First-principles data

Formula, Case, Method, Remark, Molecular adsorption energy (negative if bound) [eV]
OH-terminated amorphous HfO₂ (6.7 OH nm⁻²), "H2O adsorbed on a full inhibitor layer of trimethoxy(phenyl)silane (bound by SiPh(OMe)3 + H* → SiC8H11O2* + CH4O; 2.5 per nm²), 1.19 nm² cell", rev-vdW-DF2//r2SCAN+rVV10, r2SCAN+rVV10 missed its lab check on layers' densities and losses; one patch of a glass that a learned potential made, -0.59
hexagonal-phase La₂O₃(0001) hydroxylated to 10.0 OH groups/nm², "MoCl5 adsorbed, 1.20 nm² cell", optB88-vdW//r2SCAN+rVV10, "not checked against measurements; includes a rearrangement of the surface; the slab has a lower form; the surface has many forms, and lower ones may exist", -4.21
wurtzite CoO(0001) with 5.7 bridging OH per nm² (a model of cobalt's native oxide), "tetrakis(dimethylamido)hafnium adsorbed on a full inhibitor layer of 3-hexyne (bound by hexyne + H* → C6H11*; 2.8 per nm²), 1.40 nm² cell", optB88-vdW//r2SCAN+rVV10, not checked against measurements; this method nearly closes the oxide's gap, -0.80
β-Si3N4(0001) with 6.0 Si-H and 6.0 NH per nm², "tetrakis(dimethylamido)hafnium adsorbed, 1.50 nm² cell", rev-vdW-DF2//r2SCAN+rVV10, not checked against measurements, -0.65
bare Rh(111) surface, "tetrakis(dimethylamido)hafnium adsorbed, 0.99 nm² cell", RPBE//r2SCAN+rVV10, not checked against measurements; crowded by its periodic images; its electronic state is in doubt; r2SCAN+rVV10's magnetism here may be an artefact, 0.33
"Si(100)-(2×1), with one H on each dimer atom, carrying the product of Mo(C6H6)2 → Mo(C6H6)* + C6H6", "H2 adsorbed, 1.18 nm² cell", r2SCAN+rVV10, not checked against measurements; a bond of the adsorbed molecule is much longer than in the gas; the precursor's own reaction is doubtful, -0.78
bare Mo(110) surface, "MoF6 adsorbed on a full inhibitor layer of butanethiol (bound by BuSH → C4H9S* + ½ H2; 5.9 per nm²), 1.54 nm² cell", rev-vdW-DF2//r2SCAN+rVV10, "not checked against measurements; the adsorbed precursor is ionized, so this holds only at about one per cell", -1.27
"hydroxylated m-ZrO₂(-111), bridging OH coverage 4.5 nm⁻²", "tetrakis(dimethylamido)hafnium adsorbed on a full inhibitor layer of acetic acid (bound by AcOH + OH* → C2H3O2* + H2O; 4.5 per nm²), 1.33 nm² cell", optB88-vdW//r2SCAN+rVV10, not checked against measurements, -1.08
OH-terminated amorphous SiO₂ (4.1 OH nm⁻²), "Co(CO)3(NO) adsorbed, 1.45 nm² cell", rev-vdW-DF2//r2SCAN+rVV10, not checked against measurements; one patch of a glass that a learned potential made; the slab has a lower form, -0.58
bare W(110) surface, "bis(acetylacetonato)dioxomolybdenum adsorbed on a full inhibitor layer of (dimethylamino)trimethylsilane (bound by SiMe3(NMe2) → SiC5H14N* + ½ H2; 2.0 per nm²), less one molecule per cell,, 1.48 nm² cell", rev-vdW-DF2//r2SCAN+rVV10, not checked against measurements, -4.56
bare Ru(0001), "MoO2Cl2 adsorbed on a full inhibitor layer of butanal (bound by butanal → C4H7O* + ½ H2; 3.8 per nm²), 1.57 nm² cell", rev-vdW-DF2//r2SCAN+rVV10, not checked against measurements, -1.21
OH-terminated amorphous Al₂O₃ (7.2 OH nm⁻²), "MoO2Cl2 adsorbed on a full inhibitor layer of acetic acid (bound by AcOH + OH* → C2H3O2* + H2O; 5.4 per nm²), 1.11 nm² cell", optB88-vdW//r2SCAN+rVV10, not checked against measurements; one patch of a glass that a learned potential made; the reference layer relaxed to a lower form; the slab has a lower form, -0.90
Ru(0001) surface covered by disordered RuO₂ with 3.8 OH/nm² (Ru native-oxide model), "tetrakis(dimethylamido)hafnium adsorbed on a full inhibitor layer of 3-hexyne (bound by hexyne → C6H10*; 0.6 per nm²), 1.57 nm² cell", optB88-vdW//r2SCAN+rVV10, not checked against measurements; its electronic state is in doubt; one patch of a glass that a learned potential made, -3.02
clean TiN (100) facet, "(1,3-cyclohexadiene)(p-cymene)ruthenium adsorbed on a full inhibitor layer of aniline (bound by aniline → C6H6N* + ½ H2; 4.5 per nm²), less one molecule per cell,, 1.78 nm² cell", rev-vdW-DF2//r2SCAN+rVV10, not checked against measurements; its electronic state is in doubt, -0.82
bare Pt(111), "MoCl5 adsorbed on a full inhibitor layer of butylphosphonic acid (bound by BuPO3H2 → PC4H10O3* + ½ H2; 4.8 per nm²), less one molecule per cell,, 1.67 nm² cell", optB88-vdW//r2SCAN+rVV10, not checked against measurements; the reference layer relaxed to a lower form, -1.69
"bare WC(0001), ending in W", "tricarbonyl(trimethylenemethane)ruthenium adsorbed, 0.88 nm² cell", RPBE//r2SCAN+rVV10, not checked against measurements; the adsorbed molecule has a nearly broken bond, -3.14
bare C54-TiSi2(001), "H2O adsorbed on a full inhibitor layer of ethanol (bound by EtOH → C2H5O* + H*; 5.1 per nm²), 1.57 nm² cell", optB88-vdW//r2SCAN+rVV10, r2SCAN+rVV10 missed its lab check on layers' densities and losses; the reference surface relaxed to a lower form; the slab has a lower form, -0.43
a-WO₃ with 4.1 OH/nm² (W native oxide model), "(2,4-dimethylpentadienyl)(ethylcyclopentadienyl)ruthenium adsorbed, 1.46 nm² cell", HSE06-D3(BJ)//r2SCAN+rVV10, not checked against measurements; one patch of a glass that a learned potential made, -1.19
bare Cu(111) surface, "bis(cyclopentadienyl)dimethylhafnium adsorbed on a full inhibitor layer of acetic acid (bound by AcOH → C2H3O2* + ½ H2; 6.7 per nm²), less one molecule per cell,, 1.48 nm² cell", optB88-vdW//r2SCAN+rVV10, not checked against measurements, -0.74
bare TiC(100), "MoOCl4 adsorbed, 1.21 nm² cell", optB88-vdW//r2SCAN+rVV10, not checked against measurements, -3.67
distorted bare cubic TaN(100) surface, "ethanol adsorbed, 1.54 nm² cell", r2SCAN+rVV10, not checked against measurements; a structure isn't fully relaxed; the ideal slab's distortion is peculiar to this cell, -1.29
"Cu₂O(100) bearing 5.6 bridging OH per nm², as a model of copper's native oxide, with the product of WF₆ reacting at O-H* to give O-WF₅* and HF", "H2 adsorbed, 1.43 nm² cell", HSE06-D3(BJ)//r2SCAN+rVV10, not checked against measurements, -0.11
"amorphous Ta2O5 with 4.7 OH per nm², carrying the product of Ru(chd)(CO)3 → Ru(chd)(CO)2* + CO", "H2 adsorbed, 1.27 nm² cell", r2SCAN+rVV10, not checked against measurements; one patch of a glass that a learned potential made; the precursor's own reaction is doubtful; the slab has a lower form, -0.10
clean NiAl (110) facet, "methoxo(methyl)bis(methylcyclopentadienyl)hafnium adsorbed, 0.92 nm² cell", RPBE//r2SCAN+rVV10, not checked against measurements, 0.59
bare Co(0001) surface, "tricarbonyl(trimethylenemethane)ruthenium adsorbed on a full inhibitor layer of trimethoxy(propyl)silane (bound by Si(nPr)(OMe)3 → SiC6H15O3* + ½ H2; 1.4 per nm²), 1.47 nm² cell", rev-vdW-DF2//r2SCAN+rVV10, not checked against measurements; it binds more strongly between the inhibitors, -0.45
bare Ta(110) surface, "tricarbonyl(trimethylenemethane)ruthenium adsorbed, 1.23 nm² cell", rev-vdW-DF2//r2SCAN+rVV10, this method missed its lab check on desorption; the adsorbed molecule has a nearly broken bond, -7.00